With DFT-r2SCAN, we obtain for the (1 0 1) facet of Ti5GeSb2 in I4/mcm (terminated by Ti over Sb) a Ti surface-atom displacement along the outward normal, referenced to the slab center of -0.36 angstrom.
With DFT-r2SCAN, we obtain for the (0001) facet of BaPtTaO6 (barium platinum tantalum oxide) in P312 (terminated by a half layer of Ba over 3 O) a Ba surface-atom displacement along the outward normal, referenced to the slab center of -0.47 angstrom.
With DFT-r2SCAN, we obtain for the (1 0 0) facet of AgBiF4 (silver bismuth fluoride) in P4/mmm (terminated by a half layer of AgF2 over BiF2) an Ag surface-atom displacement along the outward normal, referenced to the slab center of -0.18 angstrom and a F surface-atom displacement along the outward normal, referenced to the slab center of -0.24 angstrom.
With DFT-r2SCAN, we obtain for the (2 0 1) facet of bilayer Ruddlesden–Popper Ni2La3O7 in Cmcm (terminated by Ni over La and 2 O) a Ni surface-atom displacement along the outward normal, referenced to the slab center of -0.32 angstrom.